Computed values

Within r2SCAN+rVV10, an adsorbed gold cluster of 3 atoms on clean α-Al$_{2}$O$_{3}$(0001) (lowest heaped or upright form) is found to have a shortest intracluster Au–Au distance of 2.53 angstrom, a shortest distance to a surface O atom of 2.11 angstrom, a cluster charge by Bader (QTAIM) partitioning of -0.16 e, a Hirshfeld-partitioned net spin moment on the supported cluster of 0.8 μB and a binding energy of the cluster to the surface, relative to the free cluster in the same frozen geometry (positive if bound) of 2.77 eV.
Within ωB97X-D3(BJ), the transition state of the gas-phase reaction HfCpCl3 + SiH3OSiOSiH3 → Hf(SiCl(OSiH3)2)CpCl2 (singlet path, step 2 of 2; second reactant: a molecular model of a twofold Si, which is a silylene; surface modeled: silica) (remark: another of the model's groups binds in the highest saddle, which may lie too low) is found to have a Hf-Cl internuclear distance for the bond broken in going from reactants to products of 3.19 angstrom, a MBO of the Hf–Cl bond that breaks in the reaction of 0.20, a Hf-Si bond distance (bond that forms during the reaction) of 2.65 angstrom, a Hf-Si MBO (bond formed on reaction) of 0.84, a Si-Cl bond distance (bond that forms during the reaction) of 2.14 angstrom and a Si-Cl MBO (bond formed on reaction) of 0.96.
Within ωB97M-V//ωB97X-D3(BJ), the WCl$_{3}$ + H⁻ channel of DEA to gaseous WHCl$_{3}$ (remark: not checked against measurements) is found to have an E$_{th}$ (thermochemical, 0 K) of 2.06 eV.
tantalum(III) nitride (TaN) (P$\bar{6}$m2) (WC-type structure, in shear on (11-22) along [11-2-3], other stresses relaxed) was studied in DFT-r2SCAN, where its interatomic distance of the most elongated Ta-N neighbor pair at 17.5% applied shear strain equals 2.311 angstrom, its interatomic distance of the most elongated Ta-N neighbor pair at 21% applied shear strain equals 2.350 angstrom, its interatomic distance of the most elongated Ta-N neighbor pair at 24.5% applied shear strain equals 2.404 angstrom and its interatomic distance of the most elongated Ta-N neighbor pair at 28% applied shear strain equals 2.477 angstrom.